DFT results

1. ZnCd4SSe4 (Imm2), under +1.5% shear between [100] and [010]: DFT-PBEsol calculated band gap 0.59 eV
2. YZr2Al (P4/mmm): DFT-PBEsol (remark: doubtful) mean Fermi velocity 2.309 10⁵ m/s
3. Gd3ZrO (P-4m2): hybrid DFT (HSE06) volume 23.9 Å³/atom
4. hexagonal vanadium disilicide: DFT (r2SCAN) density 4.746 g/cm³, mean distance to the nearest neighbour 2.472 Å, lattice constant a 4.532 Å, lattice constant c 6.321 Å, mean distance from Si to its 10 nearest neighbours 2.560 Å; vs experiment: density = 4.6 g/cm³ (300 K), a = 4.562, c = 6.359 Å (hexagonal, CrSi2 type)
5. CuIn3Sb2S2 (P-4m2): HSE12s shear modulus (Hill average) 23.07 GPa, Young's modulus (Hill average) 60.40 GPa, elastic constant C11 96.00 GPa, elastic constant C12 29.29 GPa, elastic constant C13 42.10 GPa, elastic constant C33 61.00 GPa
6. Ba2Sb2Se5 (P21/c): DFT-PBEsol volume 31.0 Å³/atom
7. Ba2AlNbO6 (Fm-3m), on the lattice of Ba2AlBiO6: GW (G₀W₀@HSE06) calculated band gap 5.05 eV
8. InGa5P6 (P3m1): PET-OMat-S+D3(BJ) (machine-learned potential) energy of formation -0.34 eV/atom
9. Sr2ZnAl7 (P-4m2): SevenNet-0 (machine-learned potential) (remark: without LO-TO splitting) top optical phonon 306 cm-1
10. CdIrZn2 (I-4m2): PET-OMat-S (machine-learned potential) volume 15.7 Å³/atom
11. Nb2Co3Cu (R-3m): HSEsol calculated band gap 0.00 eV
12. CaLaZn2As2 (P-3m1): WC (remark: doubtful: the average over energy may be far from the value at the Fermi level itself, and can even change the other way) density of states within about 0.2 eV of the Fermi level 0.530 states/eV per atom
13. ZrCu2Ga (Fm-3m), -1.5% [111] uniaxial strain: DFT-PBEsol volume 14.4 Å³/atom
14. NiCu2 (I4/mmm): PET-OMAD-S (machine-learned potential) volume 10.9 Å³/atom
15. α-NbPd3, under +3.6% shear between [110] and [001]: PET-MAD-S 1.6 (machine-learned potential) lowest optical phonon at the zone centre (negative if imaginary) 139.8 cm⁻¹
16. ZnPb4Se2Te3 (I-4m2): DFT-PBEsol energy of formation -0.20 eV/atom
17. Fe2Pd3Zn (P4/mmm): PBEsol+DMFT largest lasting moment of a d shell in the paramagnet 2.818 μB, largest instantaneous moment of a d shell 2.943 μB
18. AgNi3Al4 (Cmmm): LAK density of states within about 0.2 eV of the Fermi level 0.316 states/eV per atom
19. LaTlSSe (P-6m2): optB88-vdW hole mass (harmonic mean over directions) 0.381 m_e
20. ordered Ga0.75Al0.25Sb (Amm2): HSEsol volume 28.2 Å³/atom
21. RuIn3 (P42/mnm): PET-OMat-S (machine-learned potential) volume 23.1 Å³/atom
22. CsNaCdO2 (C2/m): hybrid DFT (HSE06) (remark: without LO-TO splitting) top optical phonon 462 cm-1
23. 211 MAX phase vanadium aluminum carbide, +3% [1-100] uniaxial strain: PET-MAD-S 1.6 (machine-learned potential) lowest optical phonon at the zone centre (negative if imaginary) 105.6 cm⁻¹
24. TiAlC2 (P-6m2): DFT-PBEsol Drude plasma energy (along c) 6.386 eV, resistivity times mean free path, ρλ (mean over directions) 8.982 10⁻¹⁶ Ω m², resistivity times mean free path, ρλ (in the basal plane) 12.08 10⁻¹⁶ Ω m², resistivity times mean free path, ρλ (along c) 5.936 10⁻¹⁶ Ω m², Poisson's ratio (Hill average) 0.351, longitudinal speed of sound in a polycrystal 8.604 km/s